DFT results

Compound	System	Theory	Remark	IR intensity per cell from the dynamic dipole normal to the surface [km/mol]
amorphous SiO2 with 4.1 OH/nm²	band of the N-C stretch of CH2 bonded to C and N (mixed with the N-C stretch of CH3 bonded to N; skeletal bend at Hf bonded to three N and O; one mode per cell) at the reacting site before the step O-H* + O-Hf(NEtMe)3* → (O)2Hf(NEtMe)2* + HNEtMe (earlier: Hf(NEtMe)4 binds at O-H and loses NEtMe as HNEtMe), 1.5 nm² cell	rev-vdW-DF2	not checked against measurements; one small patch, and a learned potential made the glass	9.8